Computed values

| compound | space group | theory | real part of the dielectric function at 633 nm | dielectric loss factor ε″ at 633 nm wavelength |
|---|---|---|---|---|
| Y₂MgAg₃ | P-3m1, no. 164 | DFT (r2SCAN) | -6.1 | 8.6 |
| CaY₃Fe | Pm-3m, no. 221 | DFT (r2SCAN) | -5.1 | 18 |
| CaSc2Rh3 | P4/mmm | DFT (r2SCAN) | -6.6 | 10 |
| CaRh6SbAs3 | P-6m2 | DFT (r2SCAN) | 5.9 | 20 |
| Na₃Sr(O₂)₄ | Fmmm, no. 69 | DFT (r2SCAN) | 0.89 | 0.04 |
| CaCuSi | P-6m2 | DFT (r2SCAN) | -7.4 | 15 |
| Sc₂NSe | R-3m, no. 166 | DFT (r2SCAN) | 11 | 4.7 |
| Sc2FeCu | Fm-3m | DFT (r2SCAN) | -9.8 | 17 |
| NiPtCuSn | F-43m, no. 216 | DFT (r2SCAN) | -1.7 | 12 |
| Mg₄Ir₃Zn | I4/mmm, no. 139 | DFT (r2SCAN) | -13 | 19 |
| TiPd4Al5 | P4/mmm | DFT (r2SCAN) | -7.8 | 13 |
| TaGaAl2 | I4/mmm | DFT (r2SCAN) | 31 | 26 |
| Ca3YPd8 | R3m | DFT (r2SCAN) | -5.5 | 17 |
| BaScZn4 | P6/mmm | DFT (r2SCAN) | -2.1 | 14 |
| Hf₂Ni₃IrSi₄ | P-4m2, no. 115 | DFT (r2SCAN) | 8.3 | 19 |
| BaPtAs₂ | Cmcm, no. 63 | DFT (r2SCAN) | 0.63 | 12 |
| NiPtGa₂ | C2/m, no. 12 | DFT (r2SCAN) | -2.8 | 17 |
| BaNiN | P4/mmm, no. 123 | DFT (r2SCAN) | -0.69 | 4.5 |
| Pd₅AgAu₆ | Cmmm, no. 65 | DFT (r2SCAN) | -6.5 | 16 |
| Y₂Au₄Ga₃Al | P-4m2, no. 115 | DFT (r2SCAN) | -4.8 | 12 |
| Ca₃Au₂Al₉ | Immm, no. 71 | DFT (r2SCAN) | -0.39 | 28 |
| Ba₂Pd₅B₄ | C2/m, no. 12 | DFT (r2SCAN) | 5.3 | 16 |
| Sr2GaSbAs | P21/m | r²SCAN+rVV10 | 6.3 | 5.6 |
| Mg₂TaRh₅B₂ | P4/mbm, no. 127 | DFT (r2SCAN) | 6.9 | 17 |
| Ba₂PdAu₃ | Pmm2, no. 25 | DFT (r2SCAN) | 2.0 | 11 |
| Fe₂Rh | I4/mmm, no. 139 | DFT (r2SCAN) | 0.34 | 24 |
| YBi₅ | Cmmm, no. 65 | r²SCAN+rVV10 | -19 | 26 |
| Zr₆Rh₅Zn | Immm, no. 71 | DFT (r2SCAN) | -5.3 | 15 |
| Sr₃Mg₂Sb₄ | C2/m, no. 12 | r²SCAN+rVV10 | 13 | 2.9 |
| Ni₃AgSb₈ | R-3, no. 148 | DFT (r2SCAN) | -4.2 | 38 |
| Ni₄Ga₃Al | P4/mmm, no. 123 | DFT (r2SCAN) | 2.2 | 8.4 |
| Ca3YZr2As6 | C2/m | DFT (r2SCAN) | 4.0 | 13 |